Calculated properties

formula	symmetry	method	plasma frequency [eV]	rms Fermi velocity [×10⁵ m/s]	resistivity times mean free path [×10⁻¹⁶ Ω m²]	lowest plasma frequency [eV]	highest plasma frequency [eV]	resistivity times mean free path along best axis [×10⁻¹⁶ Ω m²]
AuCsORb2	No. 123	r2SCAN+rVV10	0.57	1.85	338	0.44	0.75	180
Au2Y3Zn3	No. 63	r2SCAN	3.10	3.20	18.2	2.51	3.93	12.4